DFT results

- neutral complex [Co(H2P2O7)(H2O)4] in water, octahedral, quartet, ligand bound by 2 phosphoryl O, protonated at phosphoryl O ×2; ligand, in any protonation state: pyrophosphate: B3LYP-D4/C-PCM with 12 explicit outer waters mean bond length from Co to the ligand's phosphoryl O 2.111 Å, mean bond length from Co to water 2.145 Å, number of hydrogen bonds donated to the outer waters 8, number of hydrogen bonds accepted from the outer waters 6
- [Co(H2PO4)(H2O)5]²⁺ dissolved in water, octahedral, singlet, ligand bound by 1 phosphoryl O, protonated at phosphoryl O ×2; ligand, in any protonation state: phosphate: B3LYP-D4/C-PCM with 12 explicit outer waters (remark: a structure keeps a stray imaginary mode) mean bond length from Co to the ligand's phosphoryl O 1.889 Å, mean bond length from Co to water 1.926 Å, number of hydrogen bonds donated to the outer waters 10, number of hydrogen bonds accepted from the outer waters 2